formula	symmetry	theory	result
Sn₃SrSe₄	Pm, no. 6	HSE06 with spin-orbit coupling	E_g (HSE06+SOC) 0.13 eV
CuAg₂SbSe₄	I4̄2m, no. 121	HSE06 with spin-orbit coupling	E_g (HSE06+SOC) 0.00 eV
InBiTe	Pnma, no. 62	HSE06 with spin-orbit coupling	E_g (HSE06+SOC) 0.52 eV; signed inversion gap at the HSE06 level (positive if normal, negative if inverted) 0.70 eV
InAsSe	C2/m	HSE06 with spin-orbit coupling	E_g (HSE06+SOC) 0.00 eV; signed inversion gap at the HSE06 level (positive if normal, negative if inverted) 0.77 eV; topological energy gap from the HSE06 hybrid functional 0.00 eV